DFT results

r2SCAN+rVV10 predicts that layered hexagonal (flat-constrained) Ga₀.₇₅Sc₀.₂₅N anion-doped with O on 12.5% of anion sites and charge-compensated by vacancies on 4.17% of cation sites (stress-free, one quasi-random Ga34Sc12N42O6 cell) has a mean q_B(Ga) of 1.71 e, a mean q_B(Sc) of 1.92 e, a mean q_B(N) of -1.74 e and a mean q_B(O) of -1.37 e.
r2SCAN+rVV10 predicts that Ga₀.₇₅Sc₀.₂₅N in the NaCl (B1) structure containing 2.08% gadolinium on the metal sites (stress-free, one quasi-random Ga35Sc12GdN48 cell) has a mean q_B(Ga) of 1.71 e, a mean q_B(Sc) of 1.92 e, a mean q_B(Gd) of 1.91 e and a mean q_B(N) of -1.76 e.
r2SCAN+rVV10 gives O-deficient, Ga-doped monoclinic ZrO₂ (P21/c), 6.25% of cation sites holding Ga and 1.56% of O sites empty for charge neutrality (clamped to the polar phase's (001) plane at +2% biaxial strain, in its own lowest orientation, one quasi-random Zr30Ga2O63 cell) a mean q_B(Ga) of 1.99 e, a mean q_B(Zr) of 2.68 e and a mean q_B(O) of -1.34 e.
r2SCAN+rVV10 predicts that La-substituted wurtzite Ga₀.₇₅Sc₀.₂₅N (4.17% cation-site substitution) (stress-free, one quasi-random Ga34Sc12La2N48 cell) has a mean q_B(Ga) of 1.64 e, a mean q_B(Sc) of 1.89 e, a mean q_B(La) of 1.84 e and a mean q_B(N) of -1.71 e.
r2SCAN+rVV10 predicts that In-substituted wurtzite GaN (16.7% cation-site substitution) ((0001) film at +2% biaxial strain, one quasi-random Ga40In8N48 cell) has a mean q_B(Ga) of 1.65 e, a mean q_B(In) of 1.57 e and a mean q_B(N) of -1.64 e.
r2SCAN+rVV10 gives GaN in the NaCl (B1) structure containing 16.7% yttrium on the metal sites (stress-free, one quasi-random Ga40Y8N48 cell) a mean q_B(Ga) of 1.66 e, a mean q_B(Y) of 2.04 e and a mean q_B(N) of -1.72 e.
r2SCAN+rVV10 predicts that monoclinic (P21/c) Hf0.5Zr0.5O2 with Ga on 6.25% of the cation sites, Sc on 6.25% of the cation sites and compensating vacancies on 3.12% of the O sites (stress-free, one quasi-random Hf14Zr14Ga2Sc2O62 cell) has a mean q_B(Ga) of 2.01 e, a mean q_B(Hf) of 2.71 e, a mean q_B(Zr) of 2.68 e, a mean q_B(Sc) of 2.10 e and a mean q_B(O) of -1.35 e.
r2SCAN+rVV10 gives Y-substituted wurtzite Ga₀.₇₅Sc₀.₂₅N (8.33% cation-site substitution) (stress-free, one quasi-random Ga32Sc12Y4N48 cell) a mean q_B(Ga) of 1.64 e, a mean q_B(Y) of 1.98 e, a mean q_B(Sc) of 1.89 e and a mean q_B(N) of -1.73 e.
r2SCAN+rVV10 predicts that wurtzite GaN with Zn on 8.33% of the cation sites and Sn on 8.33% of the cation sites (stress-free, one quasi-random Ga40Zn4Sn4N48 cell) has a mean q_B(Ga) of 1.66 e, a mean q_B(Zn) of 1.12 e, a mean q_B(Sn) of 2.04 e and a mean q_B(N) of -1.65 e.
r2SCAN+rVV10 predicts that In-substituted wurtzite GaN (16.7% cation-site substitution) (stress-free, one quasi-random Ga40In8N48 cell) has a mean q_B(Ga) of 1.66 e, a mean q_B(In) of 1.57 e and a mean q_B(N) of -1.65 e.
r2SCAN+rVV10 predicts that layered hexagonal (held flat) Ga0.75Sc0.25N with B on 8.33% of the cation sites (stress-free, one quasi-random Ga32Sc12B4N48 cell) has a mean q_B(Ga) of 1.67 e, a mean q_B(B) of 2.25 e, a mean q_B(Sc) of 1.90 e and a mean q_B(N) of -1.77 e.
r2SCAN+rVV10 predicts that wurtzite-structure GaN containing 12.5 at.% zinc and 12.5 at.% zirconium relative to total cations (stress-free, one quasi-random Ga36Zn6Zr6N48 cell) has a mean q_B(Ga) of 1.65 e, a mean q_B(Zr) of 2.30 e, a mean q_B(Zn) of 1.11 e and a mean q_B(N) of -1.67 e.
r2SCAN+rVV10 predicts that zb-GaN:Yb with Yb on 4.17% of cation sites (stress-free, one quasi-random Ga46Yb2N48 cell) has a mean q_B(Ga) of 1.65 e, a mean q_B(Yb) of 1.93 e and a mean q_B(N) of -1.66 e.
r2SCAN+rVV10 predicts that planar-constrained hexagonal h-GaN with 12.5% of the cations replaced by Mg and 12.5% by Si (stress-free, one quasi-random Ga36Mg6Si6N48 cell) has a mean q_B(Ga) of 1.70 e, a mean q_B(Si) of 3.12 e, a mean q_B(Mg) of 1.71 e and a mean q_B(N) of -1.88 e.
r2SCAN+rVV10 predicts that wurtzite GaN with Y on 25% of the cation sites (stress-free, one quasi-random Ga36Y12N48 cell) has a mean q_B(Ga) of 1.63 e, a mean q_B(Y) of 1.99 e and a mean q_B(N) of -1.72 e.
r2SCAN+rVV10 predicts that Yb-substituted wurtzite GaN (16.7% cation-site substitution) (stress-free, one quasi-random Ga40Yb8N48 cell) has a mean q_B(Ga) of 1.64 e, a mean q_B(Yb) of 1.94 e and a mean q_B(N) of -1.69 e.